Computed values

- Ag<sub>3</sub>Al<sub>2</sub>V<sub>3</sub>O<sub>12</sub> (space group Ia-3d): the study of doping limits (r2SCAN, against HSE06's band edges) E<sub>F</sub> − E<sub>V</sub> at the p-type doping limit 0.56 eV, n-type doping limit below the conduction band minimum 1.64 eV
- CaO2 (space group C2/c): the study of doping limits (r2SCAN, against HSE06's band edges) E<sub>F</sub> − E<sub>V</sub> at the p-type doping limit -0.64 eV, n-type doping limit below the conduction band minimum 2.69 eV
- perovskite barium metastannate: the study of doping limits (r2SCAN, against HSE06's band edges) E<sub>F</sub> − E<sub>V</sub> at the p-type doping limit 0.80 eV, n-type doping limit below the conduction band minimum -1.70 eV
- W<sub>2</sub>SeS<sub>3</sub> (space group P6<sub>3</sub>/mmc): the study of doping limits (r2SCAN+rVV10, against HSE06's band edges) E<sub>F</sub> − E<sub>V</sub> at the p-type doping limit -1.72 eV, n-type doping limit below the conduction band minimum -1.06 eV
- LiMg<sub>14</sub>InSeS<sub>15</sub> (space group P4mm): the study of doping limits (r2SCAN, against HSE06's band edges) E<sub>F</sub> − E<sub>V</sub> at the p-type doping limit 1.12 eV, n-type doping limit below the conduction band minimum 1.12 eV, lesser of the p-type doping limit above E<sub>V</sub> and the n-type doping limit below E<sub>C</sub> 1.12 eV
- BaHfSe<sub>3</sub> (space group Pnma): the study of doping limits (r2SCAN+rVV10, against HSE06's band edges) E<sub>F</sub> − E<sub>V</sub> at the p-type doping limit -0.71 eV, n-type doping limit below the conduction band minimum -0.91 eV
- MgGa2GeP4 (space group I-42m): the study of doping limits (r2SCAN, against HSE06's band edges) E<sub>F</sub> − E<sub>V</sub> at the p-type doping limit 0.89 eV, n-type doping limit below the conduction band minimum 0.80 eV, lesser of the p-type doping limit above E<sub>V</sub> and the n-type doping limit below E<sub>C</sub> 0.80 eV
- Ba<sub>6</sub>HfSn<sub>5</sub>O<sub>18</sub> (space group P-3m1): the study of doping limits (r2SCAN, against HSE06's band edges) E<sub>F</sub> − E<sub>V</sub> at the p-type doping limit 0.81 eV, n-type doping limit below the conduction band minimum -1.07 eV
- KCuHfSe<sub>3</sub> (space group P2<sub>1</sub>/m): the study of doping limits (r2SCAN, against HSE06's band edges) E<sub>F</sub> − E<sub>V</sub> at the p-type doping limit -0.84 eV, n-type doping limit below the conduction band minimum 0.00 eV
- Ba2Be2O3Te (space group R32): the study of doping limits (r2SCAN, against HSE06's band edges) E<sub>F</sub> − E<sub>V</sub> at the p-type doping limit 0.21 eV
- Cd<sub>4</sub>Zn<sub>4</sub>SeS<sub>7</sub> (space group P1): the study of doping limits (r2SCAN+rVV10, against HSE06's band edges) E<sub>F</sub> − E<sub>V</sub> at the p-type doping limit -0.24 eV, n-type doping limit below the conduction band minimum -0.27 eV, larger of the doping-limit offsets E<sub>C</sub> − E<sub>lim</sub>(n) and E<sub>lim</sub>(p) − E<sub>V</sub> -0.24 eV
- TlSbO<sub>2</sub> (space group C2/c): the study of doping limits (r2SCAN+rVV10, against HSE06's band edges) E<sub>F</sub> − E<sub>V</sub> at the p-type doping limit 0.52 eV, n-type doping limit below the conduction band minimum -0.12 eV, lesser of the p-type doping limit above E<sub>V</sub> and the n-type doping limit below E<sub>C</sub> -0.12 eV
- Na<sub>3</sub>Y<sub>7</sub>Ge<sub>2</sub>S<sub>8</sub> (space group P1): the study of doping limits (r2SCAN, against HSE06's band edges) E<sub>F</sub> − E<sub>V</sub> at the p-type doping limit 0.84 eV, n-type doping limit below the conduction band minimum -0.63 eV
- GeSi<sub>3</sub> (space group R-3m): the study of doping limits (r2SCAN, against HSE06's band edges) E<sub>F</sub> − E<sub>V</sub> at the p-type doping limit -1.53 eV, n-type doping limit below the conduction band minimum -1.20 eV
- Ba<sub>2</sub>YBiO<sub>6</sub> (space group R-3): the study of doping limits (r2SCAN, against HSE06's band edges) E<sub>F</sub> − E<sub>V</sub> at the p-type doping limit 1.15 eV, n-type doping limit below the conduction band minimum 0.58 eV
- Ge2SeS (space group R3m): the study of doping limits (r2SCAN+rVV10, against HSE06's band edges) E<sub>F</sub> − E<sub>V</sub> at the p-type doping limit -1.42 eV, n-type doping limit below the conduction band minimum 0.55 eV
- RbLuO<sub>2</sub> (space group R-3m): the study of doping limits (r2SCAN, against HSE06's band edges) E<sub>F</sub> − E<sub>V</sub> at the p-type doping limit 0.23 eV, n-type doping limit below the conduction band minimum 1.47 eV
- BaSrSmAgO<sub>5</sub> (space group Pmc2<sub>1</sub>): the study of doping limits (r2SCAN, against HSE06's band edges) E<sub>F</sub> − E<sub>V</sub> at the p-type doping limit 0.96 eV, n-type doping limit below the conduction band minimum 1.14 eV, lesser of the p-type doping limit above E<sub>V</sub> and the n-type doping limit below E<sub>C</sub> 0.96 eV
- CuAl<sub>5</sub>Te<sub>8</sub> (space group C2): the study of doping limits (r2SCAN+rVV10, against HSE06's band edges) E<sub>F</sub> − E<sub>V</sub> at the p-type doping limit 0.15 eV, n-type doping limit below the conduction band minimum 0.54 eV, lesser of the p-type doping limit above E<sub>V</sub> and the n-type doping limit below E<sub>C</sub> 0.15 eV
- BeSnAs<sub>2</sub> (space group Pna2<sub>1</sub>): the study of doping limits (r2SCAN, against HSE06's band edges) E<sub>F</sub> − E<sub>V</sub> at the p-type doping limit -0.57 eV, n-type doping limit below the conduction band minimum 0.01 eV
- Hg<sub>5</sub>CdTe<sub>2</sub>S<sub>4</sub> (space group C2): the study of doping limits (r2SCAN+rVV10, against HSE06's band edges) E<sub>F</sub> − E<sub>V</sub> at the p-type doping limit -0.01 eV, n-type doping limit below the conduction band minimum -0.68 eV
- MgCd<sub>2</sub>Se<sub>3</sub> (space group Cmc2<sub>1</sub>): the study of doping limits (r2SCAN+rVV10, against HSE06's band edges) E<sub>F</sub> − E<sub>V</sub> at the p-type doping limit 0.00 eV, n-type doping limit below the conduction band minimum -0.52 eV, larger of the doping-limit offsets E<sub>C</sub> − E<sub>lim</sub>(n) and E<sub>lim</sub>(p) − E<sub>V</sub> 0.00 eV
- SrTa<sub>2</sub>O<sub>4</sub> (space group Pmmn): the study of doping limits (r2SCAN, against HSE06's band edges) E<sub>F</sub> − E<sub>V</sub> at the p-type doping limit -1.87 eV, n-type doping limit below the conduction band minimum 1.19 eV
- Ba<sub>2</sub>ZnS<sub>3</sub> (space group Pnma): the study of doping limits (r2SCAN, against HSE06's band edges) E<sub>F</sub> − E<sub>V</sub> at the p-type doping limit 0.19 eV, n-type doping limit below the conduction band minimum 0.16 eV
- BaBeTe2 (space group I-42d): the study of doping limits (r2SCAN+rVV10, against HSE06's band edges) E<sub>F</sub> − E<sub>V</sub> at the p-type doping limit -0.98 eV, n-type doping limit below the conduction band minimum 1.05 eV, larger of the doping-limit offsets E<sub>C</sub> − E<sub>lim</sub>(n) and E<sub>lim</sub>(p) − E<sub>V</sub> 1.05 eV
- Si9P4S12 (space group I-43m): the study of doping limits (r2SCAN, against HSE06's band edges) E<sub>F</sub> − E<sub>V</sub> at the p-type doping limit 1.04 eV, n-type doping limit below the conduction band minimum 0.43 eV
- CsGaS<sub>2</sub>-mC16: the study of doping limits (r2SCAN, against HSE06's band edges) E<sub>F</sub> − E<sub>V</sub> at the p-type doping limit 0.11 eV
- Nd<sub>2</sub>PdO<sub>4</sub> (space group Cmce): the study of doping limits (r2SCAN, against HSE06's band edges) E<sub>F</sub> − E<sub>V</sub> at the p-type doping limit 0.65 eV, n-type doping limit below the conduction band minimum -0.43 eV
- silicon(II) sulfide (space group P2<sub>1</sub>/c): the study of doping limits (r2SCAN+rVV10, against HSE06's band edges) E<sub>F</sub> − E<sub>V</sub> at the p-type doping limit -1.53 eV, n-type doping limit below the conduction band minimum -0.84 eV
- Cs<sub>8</sub>Mg<sub>32</sub>Sb<sub>3</sub>As<sub>21</sub> (space group P4/mmm): the study of doping limits (r2SCAN, against HSE06's band edges) E<sub>F</sub> − E<sub>V</sub> at the p-type doping limit 0.07 eV, n-type doping limit below the conduction band minimum -0.57 eV
- WP<sub>6</sub>O<sub>9</sub> (space group P6<sub>3</sub>/mmc): the study of doping limits (r2SCAN, against HSE06's band edges) E<sub>F</sub> − E<sub>V</sub> at the p-type doping limit 0.19 eV, n-type doping limit below the conduction band minimum 0.23 eV
- KLiSc<sub>2</sub>Te<sub>4</sub> (space group R-3m): the study of doping limits (r2SCAN+rVV10, against HSE06's band edges) E<sub>F</sub> − E<sub>V</sub> at the p-type doping limit -0.07 eV, n-type doping limit below the conduction band minimum -0.14 eV